compound	space group	system	method	volume [Å³/atom]
MgZn4SSe4	I-4m2	+2% uniaxial strain along [001]	DFT-r2SCAN	22.8